Calculated properties

- La3CoGa3Sn2 in P-62m: r2SCAN DOS at EF with SOC 0.41 per eV per atom